Task: estimate the r2SCAN meta-GGA result for an O atom (bonded to 3 Ga; 2.68 Å from the defect) at interstitial H (charge -1; as H on metal; nearest metals Ga at 1.6 Å, In at 2.3 Å, Zn at 2.7 Å, Ga at 3.0 Å and Ga at 3.0 Å) in low-density amorphous structure of InGaZnO4 at 4.75 grams per cubic centimetre (remark: not checked against measurements; a learned potential made the glass; usually not the lowest form at this charge; includes a lasting rearrangement of the glass; without the cell's charged background, about 0.2 eV higher per unit of positive charge; with the core hole its sign may differ).
Answer: initial-state ΔBE(O 1s) vs. the O mean in the defect-free film 0.23 eV and change in the atom's initial-state O 1s binding energy on introducing the defect -0.33 eV